Calculated properties

PW6B95-D3(BJ)//ωB97X-D3(BJ) predicts that the gas-phase conversion of SnH3Cl to SnH4 via protonolysis by H2 with release of HCl has an enthalpy of reaction at 298 K of 75.1 kJ mol⁻¹.

PBE0-D3(BJ)//ωB97X-D3(BJ) gives the homogeneous gas reaction in which MoI4 oxidatively adds Si2H6 to afford Mo(SiH3)2I4 (remark: the same calculation in ωB97M-V missed its lab check on transition metals' reaction enthalpies; a species has a lower, rearranged form) an enthalpy of reaction at 298 K of 98.4 kJ mol⁻¹.

r2SCAN-D4//ωB97X-D3(BJ) gives the silyl-transfer reaction InF3 + Si2Cl6 → In(SiCl3)F2 + SiCl3F in the gas phase (remark: not checked against measurements) an enthalpy of reaction at 298 K of -145.1 kJ mol⁻¹.

r2SCAN-D4//ωB97X-D3(BJ) gives the gas-phase protolysis Rh(CH3O)2Cl + CH3OH → Rh(CH3O)3 + HCl (remark: the same calculation in ωB97M-V missed its lab check on transition metals' reaction enthalpies) an enthalpy of reaction at 298 K of 42.4 kJ mol⁻¹.

CCSD(T)//ωB97X-D3(BJ) gives the gas-phase ligand exchange ZrCl4 + GeH4 → ZrHCl3 + GeH3Cl (remark: not checked against measurements) an enthalpy of reaction at 298 K of 138.7 kJ mol⁻¹.

PW6B95-D3(BJ)//ωB97X-D3(BJ) gives the gas-phase conversion of TiCl3F to TiCl2F2 via protonolysis by HF with release of HCl (remark: the same calculation in ωB97M-V missed its lab check on transition metals' reaction enthalpies) an enthalpy of reaction at 298 K of -22.9 kJ mol⁻¹.

CCSD(T)//ωB97X-D3(BJ) gives the gas-phase conversion of SiH2Br2 to SiH3Br via protonolysis by H2 with release of HBr an enthalpy of reaction at 298 K of 74.0 kJ mol⁻¹.

PW6B95-D3(BJ)//ωB97X-D3(BJ) gives the gas-phase protolysis MnCp2 + HI → MnCpI + CpH (remark: the same calculation in ωB97M-V missed its lab check on transition metals' reaction enthalpies; a ground state's spin is unsure) an enthalpy of reaction at 298 K of -62.1 kJ mol⁻¹.

ωB97M-V//ωB97X-D3(BJ) predicts that the gas-phase protolysis MoI4 + HCl → MoClI3 + HI (remark: this method missed its lab check on transition metals' reaction enthalpies) has an enthalpy of reaction at 298 K of 3.5 kJ mol⁻¹, a ΔG of reaction at 100 °C and 1 bar of -3.5 kJ mol⁻¹, a ΔG of reaction at 200 °C and 1 bar of -5.6 kJ mol⁻¹, a ΔG of reaction at 300 °C and 1 bar of -7.7 kJ mol⁻¹ and a ΔG of reaction at 400 °C and 1 bar of -9.9 kJ mol⁻¹.

CCSD(T)//ωB97X-D3(BJ) predicts that the homogeneous gas reaction in which RhCl(CO)2 oxidatively adds Cl2 to afford RhCl3(CO)2 (remark: the same calculation in ωB97M-V missed its lab check on transition metals' reaction enthalpies) has an enthalpy of reaction at 298 K of -142.0 kJ mol⁻¹.

ωB97M-V//ωB97X-D3(BJ) predicts that the gas-phase conversion of RhCl3F3 to RhCl4F2 via protonolysis by HCl with release of HF (remark: this method missed its lab check on transition metals' reaction enthalpies; a ground state's spin is unsure; a species has a lower, rearranged form) has an enthalpy of reaction at 298 K of -78.9 kJ mol⁻¹, a ΔG of reaction at 100 °C and 1 bar of -73.8 kJ mol⁻¹, a ΔG of reaction at 200 °C and 1 bar of -72.4 kJ mol⁻¹, a ΔG of reaction at 300 °C and 1 bar of -70.9 kJ mol⁻¹ and a ΔG of reaction at 400 °C and 1 bar of -69.5 kJ mol⁻¹.

r2SCAN-D4//ωB97X-D3(BJ) gives the gas-phase protolysis Si(OCH3)4 + N2H4 → Si(NHNH2)(OCH3)3 + CH3OH an enthalpy of reaction at 298 K of 50.1 kJ mol⁻¹.

r2SCAN-D4//ωB97X-D3(BJ) predicts that the gas-phase oxidative addition Rh(MeCp) + CH3CH2I → Rh(C2H5)(MeCp)I (remark: the same calculation in ωB97M-V missed its lab check on transition metals' reaction enthalpies) has an enthalpy of reaction at 298 K of -301.7 kJ mol⁻¹.

PW6B95-D3(BJ)//ωB97X-D3(BJ) gives gas-phase Ru(p-cymene)(chd) + CH3 ⟶ Ru(cyclo[C(CH(CH3)2)CHCHC(CH2)CHCH])(chd) + CH4 (chd: 1,3-cyclohexadiene, cymene: p-cymene) (remark: the same calculation in ωB97M-V missed its lab check on transition metals' reaction enthalpies) an enthalpy of reaction at 298 K of -66.4 kJ mol⁻¹.

CCSD(T)//ωB97X-D3(BJ) predicts that the gas-phase conversion of W(NH2)2F4 to W(NH2)3F3 via protonolysis by NH3 with release of HF (remark: the same calculation in ωB97M-V missed its lab check on transition metals' reaction enthalpies) has an enthalpy of reaction at 298 K of 33.4 kJ mol⁻¹.

CCSD(T)//ωB97X-D3(BJ) gives the exchange reaction SiHCl3(g) + Ga(CH3)3(g) → SiCl3CH3(g) + GaH(CH3)2(g) (remark: not checked against measurements) an enthalpy of reaction at 298 K of -24.7 kJ mol⁻¹.

CCSD(T)//ωB97X-D3(BJ) predicts that the insertion channel of the gas-phase SiHCl + NbF5 reaction leading to Nb(SiHClF)F4 (remark: the same calculation in ωB97M-V missed its lab check on transition metals' reaction enthalpies) has an enthalpy of reaction at 298 K of -161.2 kJ mol⁻¹.

PW6B95-D3(BJ)//ωB97X-D3(BJ) predicts that the gas-phase protolysis Sn(NH2)3Cl + NH3 → Sn(NH2)4 + HCl has an enthalpy of reaction at 298 K of 98.0 kJ mol⁻¹.

CCSD(T)//ωB97X-D3(BJ) gives the gas-phase protolysis WF6 + CH3SH → W(CH3S)F5 + HF (remark: the same calculation in ωB97M-V missed its lab check on transition metals' reaction enthalpies) an enthalpy of reaction at 298 K of 55.6 kJ mol⁻¹.

ωB97M-V//ωB97X-D3(BJ) gives the insertion channel of the gas-phase SiHCl + SiH2I2 reaction leading to SiH2ClSiHI2 an enthalpy of reaction at 298 K of -182.4 kJ mol⁻¹, a ΔG of reaction at 100 °C and 1 bar of -122.4 kJ mol⁻¹, a ΔG of reaction at 200 °C and 1 bar of -105.4 kJ mol⁻¹, a ΔG of reaction at 300 °C and 1 bar of -88.4 kJ mol⁻¹ and a ΔG of reaction at 400 °C and 1 bar of -71.5 kJ mol⁻¹.

r2SCAN+rVV10//PBE0-D3(BJ) gives the gas-phase reaction cyclo[CH2CH2CHCHCHCHCHCH] → cyclo[CCCH2CH2CHCHCHCH] + H2 (remark: not checked against measurements) a reaction enthalpy at 298 K of 138.0 kJ mol⁻¹.

r2SCAN-D4//ωB97X-D3(BJ) gives the gas-phase oxidative addition IrCp + CH4 → IrH(CH3)Cp (remark: the same calculation in ωB97M-V missed its lab check on transition metals' reaction enthalpies; strong spin-orbit coupling is left out) an enthalpy of reaction at 298 K of -215.4 kJ mol⁻¹.

PW6B95-D3(BJ)//ωB97X-D3(BJ) predicts that the gas-phase oxidative addition NbCp(CO)3 + Si2H6 → Nb(SiH3)2Cp(CO)3 (remark: the same calculation in ωB97M-V missed its lab check on transition metals' reaction enthalpies) has an enthalpy of reaction at 298 K of -136.6 kJ mol⁻¹.

ωB97M-V//ωB97X-D3(BJ) gives the gas-phase abstraction pathway from SiHCl3 + F to SiCl3 + HF an enthalpy of reaction at 298 K of -172.3 kJ mol⁻¹, a ΔG of reaction at 100 °C and 1 bar of -180.0 kJ mol⁻¹, a ΔG of reaction at 200 °C and 1 bar of -182.1 kJ mol⁻¹, a ΔG of reaction at 300 °C and 1 bar of -184.0 kJ mol⁻¹ and a ΔG of reaction at 400 °C and 1 bar of -185.9 kJ mol⁻¹.

CCSD(T)//ωB97X-D3(BJ) gives the gas-phase ligand exchange Si(CH3)3(N(CH3)2) + HBr → SiBr(CH3)3 + HN(CH3)2 an enthalpy of reaction at 298 K of -49.6 kJ mol⁻¹.

PBE0-D3(BJ)//ωB97X-D3(BJ) gives the gas-phase abstraction Ru(C2H5)Cp(CO)2 + O → Ru(CH3CH)Cp(CO)2 + OH (remark: the same calculation in ωB97M-V missed its lab check on transition metals' reaction enthalpies) an enthalpy of reaction at 298 K of -34.5 kJ mol⁻¹.

PBE0-D3(BJ)//ωB97X-D3(BJ) gives the gas-phase ligand exchange NbF5 + Ga(CH3)3 → Nb(CH3)F4 + Ga(CH3)2F (remark: not checked against measurements) an enthalpy of reaction at 298 K of 27.6 kJ mol⁻¹.

PBE0-D3(BJ)//ωB97X-D3(BJ) predicts that the gas-phase oxygen transfer Cu(hfac) + N2O → CuO(hfac) + N2 (hfac: hexafluoroacetylacetonate) (remark: the same calculation in ωB97M-V missed its lab check on transition metals' reaction enthalpies) has an enthalpy of reaction at 298 K of -15.3 kJ mol⁻¹.

r2SCAN-D4//ωB97X-D3(BJ) gives Ir(Me-amd)(CO)2 + CH3 → Ir(CH3NC(CH2)NCH3)(CO)2 + CH4 in the gas phase (Me-amd: N,N'-dimethylacetamidinate) (remark: the same calculation in ωB97M-V missed its lab check on transition metals' reaction enthalpies) an enthalpy of reaction at 298 K of -45.2 kJ mol⁻¹.

PBE0-D3(BJ)//ωB97X-D3(BJ) predicts that the gas-phase protolysis TiF4 + PH3 → Ti(PH2)F3 + HF (remark: the same calculation in ωB97M-V missed its lab check on transition metals' reaction enthalpies) has an enthalpy of reaction at 298 K of 139.3 kJ mol⁻¹.

PBE0-D3(BJ)//ωB97X-D3(BJ) gives Rh(Me-amd)(CO)2 + CH3 → Rh(CH3NC(CH3)NCH2)(CO)2 + CH4 in the gas phase (Me-amd: N,N'-dimethylacetamidinate) (remark: the same calculation in ωB97M-V missed its lab check on transition metals' reaction enthalpies) an enthalpy of reaction at 298 K of -82.7 kJ mol⁻¹.

PBE0-D3(BJ)//ωB97X-D3(BJ) predicts that the exchange reaction AlH2Cl(g) + SiH4(g) → AlH3(g) + SiH3Cl(g) (remark: not checked against measurements) has an enthalpy of reaction at 298 K of 76.4 kJ mol⁻¹.